Simulation summary

Crystal	Symmetry	System	Method	Result
K4TeSe	P4/mmm	-	r2SCAN+rVV10	volume 40.7 Å³ per atom
Ti<sub>5</sub>ZnHgN<sub>4</sub>	P3m1	-	DFT (r2SCAN)	mean surface energy of the equilibrium shape 1.24 J/m²; share of the equilibrium shape on its main form of face 67 %; flatness of the equilibrium shape 1.44; elongation of the equilibrium shape 1; sphericity of the equilibrium shape 0.83; formation energy of a 5 nm particle -1.337 eV per atom
AlRh<sub>4</sub>NbMg<sub>4</sub>	Cmmm	-	DFT (r2SCAN)	shear modulus 62 GPa; Young's modulus 155 GPa
Ti<sub>9</sub>GeS<sub>16</sub>	C2/m	-	DFT (r2SCAN)	formation energy -1.47 eV per atom
CoUC<sub>2</sub>	P4/nmm	-	DFT (r2SCAN)	shear modulus 143 GPa; Young's modulus 356 GPa
TiNaRbGeO<sub>5</sub>	Aem2	-	DFT (r2SCAN)	volume 14.8 Å³ per atom
FeReV<sub>6</sub>	I4/mmm	-	DFT (r2SCAN)	bulk modulus 199 GPa
Tl2CdSiS4	I-42m	-	DFT (r2SCAN)	density 5.67 g/cm³; energy above competing phases 27 meV/atom; cohesive energy 3.42 eV/atom
Sc<sub>16</sub>CsN<sub>16</sub>	I-42m	-	DFT (r2SCAN)	calculated band gap 0.00 eV
LaYAl2O6	Pmc21	(211) surface	DFT (r2SCAN)	surface energy 1.55 J/m²
Ca<sub>4</sub>H<sub>8</sub>N<sub>2</sub>	Cm	-	DD-r2SCANH	excess of the least direct gap over the band gap by DD-r2SCANH 1.55 eV
Ga4As2O9	P2/m	-	HSEsol	volume 11.8 Å³ per atom